| formula | space group | method | energy of formation [eV/atom] | measured |
|---|---|---|---|---|
| monoclinic CrSiAs | C2/m, no. 12 | r²SCAN | -0.03 | - |
| Cr2(CN2)3 | R-3c | r²SCAN | -0.27 | - |
| tetragonal NaGaO2 (sodium metagallate) | I-42d, no. 122 | HSE | -1.93 | - |
| trigonal Y2AsI2 | P-3m1, no. 164 | r²SCAN+rVV10 | -1.73 | - |
| trigonal NaSnSbTe3 | P3m1, no. 156 | r²SCAN+rVV10 | -0.45 | - |
| hexagonal LaNiSn | P-6m2, no. 187 | r²SCAN | -0.60 | - |
| rhombohedral Na4BeAs2 | R-3m, no. 166 | r²SCAN | -0.53 | - |
| trigonal Y2ThRh9H3 | P-3m1, no. 164 | r²SCAN | -0.57 | - |
| tetragonal CaB5C | P4mm, no. 99 | GGA-PBEsol | -0.24 | - |
| tetragonal CuInCl4 | I-4, no. 82 | rev-vdW-DF2 | -0.97 | - |
| RbNbBrCl5 | P1 | r²SCAN+rVV10 | -1.73 | - |
| monoclinic AgOCN (silver(I) cyanate) | P2_1/m, no. 11 | rev-vdW-DF2 | -0.27 | formation enthalpy -21.1 kcal/mol (cyanate, 298 K) |
| half-Heusler NbRuSb | F-43m, no. 216 | r²SCAN | -0.53 | - |
| GeAs | P2/m | optB86b-vdW | -0.01 | - |
| triclinic RbNaBe2F6 | P1, no. 1 | r²SCAN+rVV10 | -3.36 | - |
| tetragonal RbCl5 | I4/mmm, no. 139 | r²SCAN+rVV10 | -0.89 | - |